Relaxed structures from a DFT study of interstitial Ni at the P core of the perfect 60° dislocation in GaP (F-43m)

They can include metastable forms and reference structures, such as a clean host or a free molecule. Learned potentials proposed many of the starting structures, and made any amorphous part.

The defect in the dipole's cell (Ga288NiP288, charge +1, net moment 1 μB), relaxed in r2SCAN:
577
Lattice="18.2202 -18.9769 -0.8794 21.7806 18.9769 0.4988 0 0 15.4207" pbc="T T T"
P 23.85 -0.41 -0.22
P 22.122 -3.56 0.008
Ga 17.628 -2.77 -0.005
Ga 24.337 -2.752 0.01
P 20.068 -6.719 0.147
Ga 22.284 -5.929 0.129
P 15.483 -3.615 0.095
P 19.853 -16.207 0.185
Ga 15.506 -15.422 0.239
Ga 22.137 -15.405 0.183
P 22.297 -13.033 0.215
Ga 17.867 -12.251 0.24
Ga 24.566 -12.268 0.235
P 17.908 -9.889 0.242
P 24.62 -9.873 0.215
Ga 20.122 -9.086 0.203
P 26.878 -6.641 0.194
Ga 15.645 -5.967 0.204
P 29.164 -3.287 0.177
P 15.654 -13.065 0.295
Ga 13.539 -9.161 0.341
Ga 26.872 -9.062 0.257
P 13.494 -6.843 0.33
Ga 29.131 -5.749 0.256
Ga 11.238 -3.011 0.338
P 11.331 -9.903 0.472
Ga 31.621 -2.629 0.468
Ga 9.117 -6.119 0.584
P 38.892 -0.419 0.629
P 6.891 -6.78 0.681
P 9.106 -3.817 0.703
P 32.248 -0.309 0.7
Ga 34.56 0.427 0.66
Ga 4.956 -2.752 0.825
P 35.063 2.759 0.798
Ga 33.12 6.762 0.915
P 5.483 -0.42 1.01
Ga 7.792 0.336 1.048
Ga 1.17 0.425 1.003
Ga 30.906 3.81 0.958
P 30.895 6.105 1.015
P 8.477 2.642 1.107
P 28.748 3.005 1.113
Ga 28.671 9.88 1.115
P 10.877 5.795 1.229
Ga 26.5 6.809 1.192
P 13.132 9.099 1.238
P 26.463 9.133 1.209
Ni 11.775 -0.646 1.347
Ga 10.896 3.348 1.258
P 24.338 5.953 1.305
Ga 13.128 6.679 1.291
P 19.873 9.083 1.329
Ga 15.39 9.888 1.306
Ga 22.089 9.886 1.303
P 22.141 12.248 1.33
P 15.45 12.278 1.309
Ga 17.722 13.041 1.349
Ga 24.355 13.064 1.288
P 15.614 2.746 1.417
Ga 17.842 3.552 1.444
Ga 24.464 3.604 1.364
P 17.695 5.922 1.363
Ga 19.915 6.717 1.357
P 17.915 15.408 1.408
P 24.514 15.423 1.364
Ga 20.201 16.216 1.414
P 22.314 2.756 1.454
Ga 16.034 0.397 1.594
P 13.928 -0.588 1.677
P 20.529 -0.418 1.688
P 27.158 -0.335 1.705
Ga 22.697 0.41 1.668
P 18.764 -3.571 1.944
Ga 20.95 -2.766 1.908
P 25.573 -3.506 1.981
Ga 27.827 -2.65 2.033
Ga 29.071 0.872 1.961
Ga 18.786 -15.404 2.12
Ga 21.191 -12.24 2.143
P 21.242 -9.869 2.133
Ga 23.481 -9.083 2.133
P 16.752 -6.748 2.136
P 23.447 -6.701 2.072
Ga 18.939 -5.933 2.069
Ga 25.683 -5.889 2.098
Ga 14.412 -2.88 2.056
P 16.542 -16.233 2.154
P 18.953 -13.04 2.161
Ga 14.602 -12.252 2.238
P 27.995 -9.901 2.205
Ga 16.813 -9.101 2.176
P 30.265 -6.606 2.214
P 12.318 -3.822 2.243
P 14.62 -9.915 2.266
Ga 12.406 -6.122 2.278
Ga 10.224 -9.171 2.421
Ga 32.555 -5.877 2.352
P 32.712 -3.491 2.402
P 10.208 -6.866 2.478
Ga 35.06 -2.748 2.462
Ga 5.83 -5.988 2.63
P 35.572 -0.414 2.577
Ga 37.859 0.403 2.565
P 5.886 -3.65 2.729
Ga 8.084 -3.004 2.658
Ga 31.362 0.694 2.67
Ga 34.101 3.642 2.745
P 34.176 5.969 2.823
P 2.205 -0.396 2.926
P 31.899 2.965 2.856
P 8.602 -0.709 2.982
Ga 4.491 0.423 2.954
P 5.008 2.76 2.99
Ga 7.353 3.495 3.029
Ga 29.802 6.831 2.965
P 29.771 9.138 3.02
Ga 27.649 3.762 3.061
P 7.462 5.887 3.051
P 27.607 6.071 3.103
Ga 9.742 6.649 3.13
Ga 12.007 9.939 3.145
P 10.734 -0.899 3.241
P 14.309 5.914 3.24
Ga 23.229 6.738 3.237
P 16.521 9.092 3.241
P 23.181 9.091 3.222
Ga 25.374 9.905 3.152
P 25.402 12.245 3.199
P 12.18 2.68 3.251
P 25.57 2.806 3.297
Ga 14.435 3.535 3.32
P 21.037 5.925 3.289
Ga 16.552 6.714 3.279
Ga 18.762 9.876 3.258
P 18.823 12.245 3.274
Ga 21.064 13.045 3.268
P 21.256 15.408 3.332
Ga 23.501 16.241 3.312
P 19 2.752 3.396
Ga 21.189 3.564 3.367
Ga 12.699 0.385 3.513
P 17.193 -0.425 3.576
P 23.849 -0.41 3.636
Ga 19.371 0.397 3.578
Ga 25.98 0.483 3.587
P 22.122 -3.56 3.865
Ga 17.638 -2.768 3.856
Ga 24.337 -2.752 3.866
P 19.853 -16.207 4.04
Ga 22.137 -15.403 4.041
P 20.069 -6.719 4.005
P 26.878 -6.64 4.049
Ga 22.285 -5.928 3.985
P 15.508 -3.648 3.983
P 29.165 -3.287 4.032
Ga 15.505 -15.421 4.095
P 22.297 -13.032 4.071
Ga 17.867 -12.25 4.096
Ga 24.566 -12.265 4.093
P 17.908 -9.889 4.101
P 24.62 -9.871 4.071
Ga 20.122 -9.086 4.059
Ga 26.872 -9.061 4.114
Ga 15.653 -5.991 4.079
Ga 29.131 -5.749 4.112
Ga 11.168 -3.032 4.134
P 15.654 -13.065 4.153
Ga 13.533 -9.146 4.212
P 13.485 -6.823 4.214
P 11.329 -9.9 4.328
Ga 31.62 -2.629 4.323
Ga 9.103 -6.145 4.428
P 6.879 -6.789 4.534
P 9.066 -3.849 4.543
P 38.891 -0.419 4.483
Ga 34.559 0.427 4.515
P 32.247 -0.309 4.556
Ga 4.977 -2.746 4.692
P 35.062 2.76 4.654
Ga 30.906 3.812 4.814
Ga 33.12 6.764 4.771
P 5.534 -0.418 4.879
Ga 7.868 0.347 4.923
Ga 1.168 0.426 4.857
P 30.895 6.107 4.87
P 8.491 2.662 4.965
P 28.748 3.006 4.968
Ga 26.498 6.806 5.048
Ga 28.666 9.873 4.97
Ga 10.91 3.376 5.134
P 10.877 5.81 5.084
Ga 13.131 6.68 5.149
P 13.133 9.1 5.093
P 26.459 9.13 5.064
Ga 24.361 13.067 5.145
Ga 24.463 3.603 5.219
P 17.697 5.924 5.219
P 24.336 5.952 5.16
Ga 19.916 6.72 5.212
P 19.875 9.085 5.185
Ga 15.39 9.887 5.161
Ga 22.092 9.889 5.158
P 15.45 12.278 5.165
P 22.146 12.25 5.186
Ga 17.722 13.041 5.205
P 24.53 15.427 5.223
P 15.629 2.742 5.28
P 22.313 2.756 5.31
Ga 17.847 3.555 5.302
P 17.915 15.408 5.263
Ga 20.2 16.216 5.269
P 13.865 -0.497 5.439
P 20.526 -0.418 5.544
Ga 16.026 0.385 5.457
Ga 22.695 0.41 5.523
P 27.159 -0.334 5.56
P 18.767 -3.57 5.805
P 25.573 -3.505 5.836
Ga 14.343 -2.829 5.847
Ga 20.953 -2.765 5.767
Ga 29.071 0.874 5.816
P 23.448 -6.701 5.928
Ga 18.942 -5.932 5.927
Ga 27.828 -2.649 5.889
P 16.542 -16.235 6.008
Ga 18.785 -15.403 5.975
P 18.953 -13.04 6.017
Ga 21.191 -12.24 5.999
P 21.243 -9.869 5.989
Ga 16.816 -9.106 6.039
Ga 23.481 -9.082 5.989
P 16.758 -6.756 6.006
Ga 25.683 -5.888 5.953
Ga 14.601 -12.251 6.095
P 14.621 -9.914 6.125
P 27.994 -9.899 6.061
P 30.265 -6.606 6.069
Ga 12.368 -6.032 6.134
P 12.235 -3.701 6.095
Ga 32.555 -5.878 6.207
Ga 10.228 -9.16 6.277
P 10.2 -6.852 6.333
P 32.712 -3.491 6.257
Ga 35.059 -2.749 6.316
P 35.57 -0.414 6.431
Ga 37.857 0.402 6.418
Ga 5.843 -5.972 6.488
Ga 8.139 -2.974 6.523
Ga 31.362 0.695 6.526
P 5.929 -3.63 6.589
Ga 34.101 3.644 6.601
P 31.899 2.966 6.712
P 34.176 5.971 6.679
P 8.78 -0.709 6.823
P 2.205 -0.396 6.774
Ga 4.494 0.42 6.802
P 5.009 2.759 6.844
Ga 29.805 6.836 6.821
Ga 7.354 3.496 6.89
Ga 27.651 3.764 6.917
P 7.462 5.889 6.907
P 29.774 9.145 6.876
P 27.609 6.074 6.958
Ga 9.742 6.651 6.991
Ga 12.007 9.938 7.001
Ga 25.379 9.912 7.008
P 12.177 2.633 7.083
P 14.306 5.902 7.095
P 21.039 5.927 7.144
Ga 16.547 6.708 7.134
Ga 23.23 6.741 7.092
P 16.52 9.089 7.097
P 23.185 9.095 7.078
Ga 18.761 9.874 7.113
P 18.824 12.244 7.129
P 25.413 12.253 7.055
Ga 21.064 13.045 7.123
P 25.571 2.808 7.153
Ga 14.417 3.515 7.17
Ga 21.191 3.566 7.224
P 21.257 15.407 7.186
Ga 23.502 16.241 7.166
Ga 12.641 0.272 7.261
P 19.003 2.755 7.253
P 17.188 -0.419 7.434
Ga 19.367 0.401 7.431
Ga 25.981 0.485 7.442
P 23.85 -0.409 7.489
P 22.125 -3.559 7.721
Ga 17.616 -2.763 7.702
Ga 24.339 -2.751 7.723
Ga 22.287 -5.928 7.842
P 15.462 -3.6 7.798
P 19.852 -16.208 7.893
Ga 15.506 -15.424 7.949
Ga 22.136 -15.404 7.894
P 22.297 -13.033 7.925
Ga 24.565 -12.266 7.948
P 24.62 -9.871 7.926
Ga 20.124 -9.086 7.915
P 20.071 -6.719 7.861
P 26.878 -6.637 7.904
Ga 15.634 -5.953 7.919
P 29.165 -3.286 7.887
P 15.656 -13.068 8.006
Ga 17.868 -12.252 7.954
P 17.912 -9.892 7.96
Ga 26.871 -9.057 7.968
P 13.467 -6.789 8.05
Ga 29.131 -5.748 7.967
P 10.672 -0.672 7.962
Ga 13.526 -9.122 8.056
Ga 11.186 -2.942 8.068
P 11.328 -9.893 8.184
Ga 31.62 -2.629 8.178
Ga 9.104 -6.134 8.289
P 38.889 -0.42 8.335
P 6.883 -6.784 8.393
P 9.095 -3.843 8.409
P 32.247 -0.308 8.411
Ga 34.559 0.427 8.37
Ga 4.977 -2.749 8.542
P 35.062 2.76 8.509
Ga 33.121 6.77 8.626
P 5.516 -0.428 8.726
Ga 7.857 0.31 8.721
Ga 1.165 0.425 8.705
Ga 30.906 3.814 8.669
P 30.896 6.109 8.726
P 8.485 2.639 8.813
P 28.749 3.007 8.823
Ga 28.668 9.878 8.825
P 10.877 5.791 8.933
Ga 26.499 6.808 8.902
P 13.132 9.096 8.947
P 26.462 9.132 8.92
Ga 10.903 3.339 8.961
P 24.338 5.953 9.015
Ga 13.124 6.673 8.999
P 19.875 9.085 9.04
Ga 15.389 9.885 9.016
Ga 22.091 9.888 9.013
P 22.146 12.249 9.04
P 15.45 12.276 9.019
Ga 24.361 13.066 8.999
P 15.624 2.739 9.133
Ga 24.464 3.604 9.075
P 17.696 5.923 9.074
Ga 19.915 6.719 9.067
Ga 17.721 13.04 9.059
P 17.914 15.407 9.117
P 24.531 15.423 9.076
Ga 20.199 16.215 9.122
P 22.315 2.757 9.165
Ga 17.842 3.554 9.157
P 13.861 -0.496 9.272
Ga 16.017 0.383 9.321
P 20.528 -0.416 9.395
P 27.16 -0.334 9.415
Ga 22.697 0.411 9.376
P 18.756 -3.567 9.65
Ga 20.945 -2.764 9.616
P 25.574 -3.505 9.693
Ga 14.346 -2.808 9.712
Ga 27.828 -2.649 9.744
Ga 29.072 0.875 9.672
Ga 18.787 -15.406 9.83
P 21.245 -9.87 9.844
Ga 23.483 -9.082 9.844
P 16.746 -6.735 9.845
P 23.449 -6.701 9.784
Ga 18.937 -5.928 9.777
Ga 25.684 -5.888 9.809
P 16.543 -16.236 9.863
P 18.955 -13.043 9.872
Ga 14.602 -12.248 9.942
Ga 21.192 -12.241 9.854
P 27.993 -9.899 9.912
Ga 16.81 -9.092 9.887
P 30.264 -6.605 9.924
P 14.619 -9.91 9.964
Ga 12.373 -6.042 9.997
P 12.255 -3.721 9.977
Ga 10.227 -9.158 10.135
Ga 32.555 -5.878 10.061
P 32.711 -3.491 10.112
P 10.199 -6.851 10.193
Ga 35.059 -2.749 10.17
Ga 5.842 -5.97 10.345
P 35.571 -0.415 10.286
Ga 37.859 0.401 10.273
P 5.93 -3.631 10.443
Ga 8.139 -2.968 10.376
Ga 31.363 0.695 10.381
Ga 34.102 3.645 10.455
P 34.176 5.973 10.533
P 2.194 -0.398 10.626
Ga 4.476 0.418 10.643
P 31.899 2.966 10.566
P 8.759 -0.698 10.677
P 5.004 2.754 10.696
Ga 7.352 3.482 10.734
Ga 29.805 6.837 10.676
P 29.774 9.145 10.731
Ga 27.651 3.764 10.772
P 7.461 5.88 10.759
P 27.609 6.074 10.813
Ga 9.74 6.652 10.831
P 12.168 2.628 10.928
P 14.303 5.9 10.948
Ga 23.231 6.742 10.947
P 23.185 9.095 10.933
Ga 12.006 9.939 10.853
Ga 25.379 9.912 10.863
P 25.412 12.253 10.911
P 25.571 2.808 11.008
Ga 14.41 3.512 11.019
P 21.04 5.928 10.999
Ga 16.544 6.707 10.988
P 16.519 9.088 10.951
Ga 18.76 9.874 10.967
P 18.822 12.243 10.983
Ga 21.063 13.044 10.977
P 21.255 15.406 11.039
Ga 23.5 16.239 11.016
Ga 12.624 0.265 11.098
P 19.004 2.757 11.106
Ga 21.192 3.568 11.078
P 17.204 -0.418 11.285
P 23.849 -0.409 11.344
Ga 19.377 0.404 11.285
Ga 25.981 0.484 11.297
P 22.12 -3.559 11.572
Ga 17.623 -2.762 11.558
Ga 24.336 -2.751 11.576
P 19.852 -16.209 11.75
Ga 22.137 -15.405 11.746
P 20.068 -6.718 11.712
Ga 22.284 -5.927 11.694
P 15.47 -3.591 11.658
P 29.165 -3.287 11.743
Ga 15.507 -15.423 11.802
P 22.298 -13.034 11.78
Ga 17.867 -12.25 11.805
Ga 24.568 -12.27 11.8
P 17.909 -9.888 11.807
P 24.621 -9.874 11.781
Ga 20.122 -9.085 11.768
Ga 26.873 -9.064 11.823
P 26.879 -6.641 11.76
Ga 15.638 -5.948 11.774
Ga 29.131 -5.749 11.822
P 10.648 -0.687 11.827
P 15.655 -13.066 11.856
Ga 13.534 -9.144 11.905
P 13.484 -6.82 11.893
Ga 11.191 -2.96 11.939
P 11.33 -9.896 12.04
Ga 31.621 -2.629 12.033
P 6.882 -6.786 12.249
Ga 9.104 -6.132 12.15
P 38.888 -0.42 12.192
Ga 34.561 0.427 12.225
P 9.088 -3.839 12.271
P 32.249 -0.309 12.266
Ga 4.967 -2.753 12.39
P 35.063 2.759 12.363
Ga 30.906 3.813 12.524
Ga 33.12 6.768 12.482
P 5.483 -0.428 12.57
Ga 7.81 0.302 12.566
Ga 1.164 0.424 12.562
P 30.896 6.108 12.581
P 8.476 2.631 12.666
P 28.749 3.007 12.678
Ga 28.667 9.877 12.68
Ga 10.882 3.372 12.781
P 10.872 5.809 12.778
Ga 13.126 6.68 12.848
Ga 26.498 6.807 12.758
P 13.131 9.1 12.801
P 26.461 9.131 12.775
Ga 24.463 3.604 12.93
P 17.697 5.926 12.928
P 24.337 5.953 12.87
Ga 19.916 6.72 12.922
P 19.874 9.085 12.895
Ga 15.389 9.887 12.87
Ga 22.091 9.888 12.868
P 22.143 12.248 12.895
P 15.449 12.277 12.874
Ga 17.721 13.04 12.914
Ga 24.358 13.064 12.853
P 24.523 15.421 12.929
P 15.628 2.744 12.984
P 22.314 2.756 13.02
Ga 17.845 3.558 13.009
P 17.913 15.408 12.972
Ga 20.198 16.215 12.977
P 13.89 -0.484 13.118
Ga 16.042 0.387 13.167
Ga 22.697 0.411 13.233
P 20.529 -0.417 13.252
P 27.159 -0.334 13.27
P 18.761 -3.569 13.506
P 25.572 -3.506 13.546
Ga 20.948 -2.765 13.472
Ga 29.071 0.873 13.526
P 23.447 -6.702 13.637
Ga 18.939 -5.931 13.632
Ga 14.355 -2.808 13.581
Ga 27.827 -2.649 13.599
P 16.542 -16.233 13.719
Ga 18.786 -15.405 13.685
P 18.953 -13.041 13.726
Ga 21.191 -12.241 13.708
P 21.242 -9.87 13.698
Ga 16.813 -9.098 13.739
Ga 23.481 -9.083 13.698
P 16.751 -6.744 13.695
Ga 25.682 -5.889 13.663
Ga 14.604 -12.256 13.797
P 14.624 -9.921 13.818
P 27.995 -9.905 13.771
P 30.265 -6.607 13.78
Ga 12.398 -6.094 13.838
P 12.294 -3.786 13.811
Ga 32.555 -5.878 13.917
Ga 10.227 -9.161 13.991
P 10.207 -6.854 14.048
P 32.712 -3.492 13.967
Ga 35.061 -2.748 14.027
P 35.573 -0.414 14.142
Ga 37.861 0.403 14.13
Ga 5.83 -5.988 14.199
Ga 8.097 -3.004 14.233
Ga 31.362 0.694 14.235
P 5.895 -3.651 14.299
Ga 34.102 3.642 14.31
P 31.899 2.965 14.421
P 34.177 5.969 14.387
P 2.192 -0.398 14.485
Ga 4.472 0.423 14.499
Ga 29.804 6.835 14.531
P 8.588 -0.707 14.551
P 5.004 2.757 14.552
Ga 7.352 3.485 14.584
Ga 27.65 3.763 14.627
P 7.462 5.88 14.616
P 29.774 9.143 14.586
P 27.608 6.073 14.668
Ga 9.742 6.642 14.693
Ga 12.006 9.937 14.71
Ga 25.374 9.905 14.719
P 12.164 2.742 14.762
P 14.311 5.926 14.802
Ga 16.554 6.719 14.843
Ga 23.229 6.739 14.802
P 16.522 9.096 14.806
P 23.181 9.091 14.788
Ga 18.763 9.878 14.822
P 18.823 12.246 14.839
P 25.402 12.244 14.766
Ga 21.063 13.045 14.832
P 10.722 -0.857 14.893
Ga 12.669 0.456 14.851
P 25.571 2.807 14.863
Ga 14.436 3.552 14.867
Ga 21.19 3.566 14.934
P 21.037 5.926 14.854
P 21.252 15.407 14.895
Ga 23.495 16.24 14.87
P 19.001 2.754 14.961
P 17.201 -0.424 15.141
Ga 19.377 0.4 15.143
Ga 25.981 0.484 15.152
